Formula, System, Method, Remark, Transition-state energy relative to the separated reactants [eV], Activation energy from the adsorbed state [eV], "Shift of the transition-state energy by the inhibitor, inhibited less uninhibited surface, each at its best site [eV]", Reaction energy from the separated reactants to the adsorbed products [eV], Overall energy change of reaction from isolated reactants to isolated products [eV]
non-crystalline SiO2 with 4.1 surface OH groups per square nanometer, "reaction O-H* + HfCl4 → O-HfCl3* + HCl at a full inhibitor layer of 1,2,4-triazole (bound by triazole + OH* → C2H2N3* + H2O; 3.4 per nm²), 1.45 nm² supercell", r2SCAN+rVV10, not checked against measurements; one patch of a glass that a learned potential made; the slab has a lower form, 0.84, 2.42, 1.57, 0.42, 0.40